Simulation summary

| Compound | Space group | Case | Method | Remark | Result |
|---|---|---|---|---|---|
| Al6Re | Cmcm, #63 | point defect V_Al, Wyckoff position of multiplicity 8, site symmetry m.. | r²SCAN + dilute-defect thermodynamics | this method missed its lab check on diffusion in compounds | effective (Arrhenius) formation energy at 300 °C (stoichiometric crystal) 1.25 eV; effective (Arrhenius) formation energy at 300 °C (0.2 at.% excess Al) 1.42 eV; effective (Arrhenius) formation energy at 300 °C (0.2 at.% excess Re) 0.97 eV |
| gaseous Fe(PF3)3 | - | - | ωB97M-V//PBE0-D3(BJ) | - | ground-state spin multiplicity 3 |
| one W atom on free-standing monolayer 1H-WS2 with one W vacancy | - | at the relaxed adatom position | r²SCAN+rVV10 | this method missed its lab check | distance from the sheet's mid-plane 0.00 Å |
| BCl3⁻ + PH3⁺ ion-pair channel of gas-phase BCl3(PH3) under electron impact | - | - | ωB97M-V//ωB97X-D3(BJ) | not checked against measurements | thermochemical threshold energy at 0 K 9.60 eV |
| [Ru(H2O)6]³⁺(aq) + C7H3NO4²⁻(aq) ⇌ [Ru(C7H3NO4)(H2O)3]⁺(aq) + 3 H2O | - | ligand, in any protonation state: dipicolinate | LC-ωPBE-D3(BJ)/SMD//B3LYP-D4 with no outer waters | the same calculation in ωB97M-V/SMD missed its lab check; the method's mean absolute error on like measurements is 8.8 log units | log10 of the binding constant at 25 °C 37.3 |
| Si(110), each top Si atom capped by one H, after adsorption of 1.6 HCl nm⁻² | - | cell area 1.25 nm² | r²SCAN+rVV10 | a rebuilt layer, which a real surface needn't reach; this method missed its lab check on level shifts | highest occupied level of the slab's upper half (relative to vacuum) -5.18 eV; lowest unoccupied level of the slab's upper half (relative to vacuum) -3.90 eV |
| P substituting for Co at the coincidence interface of Si-terminated CoSi2(111) with Ta-terminated WC-type TaN(0001) | - | area per solute 0.86 nm², supercell with 7:12 surface cells, rotation angle 10.9°, in-plane strains in TaN of -2.2% and -2.2% | RPBE | the same calculation in r2SCAN missed its lab check; an idealized interface, with no sites tried inside the TaN; the conductor would break within itself first | Rice-Wang change in the work of separation per solute atom (negative if embrittling) (solute on the TaN fracture surface) -2.11 eV |
| interstitial fluorine in amorphous indium gallium zinc oxide (In:Ga:Zn = 1:4:1) | - | fluoride site at q = -1, bond lengths F–Ga 2.02 Å and F–In 2.11 Å, E_F at the CBM, referenced to ½F2 | DFT-r2SCAN | a learned potential made the glass; not checked against measurements; one site in one model | formation energy (charge -1) -3.48 eV |
| Al occupying Ru sites at the coincidence-lattice interface of RuAl(110) against Ti-terminated TiN(111) | - | 1 antisite/1.64 nm², 13:21 surface-cell match, twist angle 11.3°, strain in TiN of 1.7% and -1.2% | DFT-r2SCAN | not checked against measurements; an idealized interface, with no sites tried inside the TiN; the conductor would break within itself first | free-surface segregation energy from a substitutional site in bulk RuAl (negative if bound) (antisite atom on the TiN fracture surface) 0.62 eV |
| unimolecular gas-phase decomposition of TaCl4(OSiH3) to TaCl4 + SiH3O | - | - | r²SCAN-D4//ωB97X-D3(BJ) | not checked against measurements | bond dissociation energy at 0 K 4.67 eV |
| 3R-MoS2 | - | point defect Fe_Mo, optimal growth conditions for doping, Fe at -0.44 eV and Mo at -1.71 eV on a chemical-potential scale where the pure elements are 0 | r²SCAN+rVV10 with HSE06 band edges | an unsure finite-size correction; not checked against measurements | formation energy with Fermi level at valence band top (charge -3) 5.58 eV |
| gas-phase reaction TiCl3(OMe) → TiCl2(OMe) + Cl | - | - | a collision-limit estimate on PBE0-D3(BJ) | not checked against measurements | log10 of an upper bound on the high-pressure rate constant in s⁻¹ (200 °C) -24.2; log10 of an upper bound on the high-pressure rate constant in s⁻¹ (300 °C) -16.8; log10 of an upper bound on the high-pressure rate constant in s⁻¹ (400 °C) -11.7 |
| amorphous indium gallium zinc oxide with an atomic ratio of In:Ga:Zn = 2:2:1 | - | O atom (neighbours Ga at 1.97 Å (which has 5 O), In at 2.17 Å (5 O), In at 2.32 Å (5 O), In at 2.33 Å (5 O)), quenched, defect-free, sample ID 6 | LAK ΔSCF on r²SCAN geometries | not checked against measurements; a learned potential made the glass | core-level O 1s binding-energy shift (relative to its element's mean in the defect-free film) -0.03 eV |
| the reaction SiN* → N* + Si* on Ni/Si-terminated NiSi(111) | - | - | rev-vdW-DF2 | not checked against measurements | reaction energy (each species adsorbed separately) -0.31 eV |
| m-HfO2 | - | F_O-F_i complex, charge 0, on the O site with 3 Hf at 2.04 to 2.14 Å, atom: F with 1 F at 2.21 Å, 3 Hf at 2.24 to 2.47 Å and 7 O at 2.36 to 2.85 Å, part of the defect | HSE06 ΔSCF on r²SCAN geometries | such values missed their lab check, which had only other elements | core-level F 1s binding-energy shift (relative to F on O's site at charge +1) -1.85 eV |
| amorphous InGaZnO4 | - | O atom (bonded to 1 In and 2 Ga; 2.80 Å from the defect) at interstitial H (charge -1; as H on metal; nearest metals Zn at 1.7 Å, In at 1.8 Å, Ga at 2.9 Å, Zn at 3.0 Å and In at 3.2 Å) | HSE06 on r²SCAN geometries | such values missed their lab check; a learned potential made the glass; usually not the lowest form at this charge; includes a lasting rearrangement of the glass | quadrupole coupling C_Q of ¹⁷O 6.03 MHz |
| gas-phase reaction SiCl3(NHtBu) → SiCl3 + NHtBu | - | - | a collision-limit estimate on CCSD(T)//PBE0-D3(BJ) | not checked against measurements | log10 of an upper bound on the high-pressure rate constant in s⁻¹ (200 °C) -28.4; log10 of an upper bound on the high-pressure rate constant in s⁻¹ (300 °C) -19.9; log10 of an upper bound on the high-pressure rate constant in s⁻¹ (400 °C) -14.0 |
| Hf(OiPr)4 adsorbed on α-cristobalite SiO2(101) with 2.4 OSiMe3 and 2.4 OH per nm² | - | molecularly adsorbed at 0.61 per nm² | r²SCAN+rVV10 | one of several forms of this termination | net Bader charge on the adsorbate 0.01 e; vacuum level shift on adsorption -0.05 eV |
| TaN | P-6m2, #187 | O_i migration | RPBE on rescaled r²SCAN geometries | not checked against measurements; a lower path may have been missed | migration barrier for diffusion in three dimensions (without zero-point energy) 4.53 eV; migration barrier for diffusion in three dimensions (with zero-point energy from r2SCAN) 4.47 eV |
| R3m InGaZnO4 with 11.1% of the Zn atoms replaced by Sb (1.4×10²¹ cm⁻³) | - | Ga and Zn ordered into separate layers, periodic impurities in the neutral charge state, lattice vectors from r2SCAN before doping, SOC off | LAK on r²SCAN geometries | the same calculation in HSE06 missed its lab check | theoretical change in the band gap (undoped host with as many electrons in jellium) 0.017 eV; rise of the absorption edge (undoped host with as many electrons in jellium) 1.343 eV; optical effective mass (undoped host with as many electrons in jellium) 0.465 m_e; unscreened plasma energy (undoped host with as many electrons in jellium) 2.01 eV |
| the gas-phase dissociative ionization e⁻ + ZnH(SiMe3) → Zn(SiMe3) + H⁺ + 2 e⁻ | - | - | B2GP-PLYP-D3(BJ)//ωB97X-D3(BJ) | not checked against measurements | thermochemical threshold energy at 0 K 16.65 eV |
| Pd | Fm-3m | N migration by the interstitial mechanism, under 1 bar each of NH3 and H2, as if the solution stayed dilute and no compound formed | PBEsol + harmonic transition-state theory on rescaled r²SCAN geometries and vibrations | the same calculation in r2SCAN missed its lab check on diffusivities; run without spin, though r2SCAN would give the crystal moments | log10 of the permeability in atoms/(m s) (100 °C) -18.0; log10 of the permeability in atoms/(m s) (400 °C) 0.7; log10 of the permeability in atoms/(m s) (800 °C) 9.6 |
| Si2ON2 | Cmc2_1, #36 | point defect W_i | DD-RSH-CAM | a lower state may be missing; spin-orbit coupling matters here, and is left out; less sure for a partly filled d or f shell; a charge may not be stable; the carriers may be the host's own; the host's gap may be too wide; this method missed its lab check | transition level above valence band (+4/+3) 0.16 eV; transition level below conduction band (+4/+3) 7.95 eV |
| amorphous indium gallium zinc oxide with an atomic ratio of In:Ga:Zn = 2:3:1 | - | Ga atom (neighbours O at 1.84, 1.86 and 1.92 Å; nearest metal In at 2.90 Å; 1.9 Å from the defect) with the most spin in its sphere at an O vacancy holding one H (charge 0; as H on metal; the missing O was bonded to 1 In and 2 Ga; nearest metals In at 1.8 Å, Ga at 1.9 Å, Ga at 2.4 Å, Zn at 2.8 Å and In at 3.0 Å) | HSE06 on r²SCAN geometries | not checked against measurements; a learned potential made the glass; this method's Ga and In couplings were 30 to 70% too small in two measured radicals; the isotropic part lacks core polarization; this form is never the stable one in HSE06 | isotropic ⁶⁹Ga hyperfine coupling 1588 MHz; principal ⁶⁹Ga hyperfine value (smallest in size) 1532 MHz; principal ⁶⁹Ga hyperfine value (middle in size) 1535 MHz; principal ⁶⁹Ga hyperfine value (largest in size) 1698 MHz |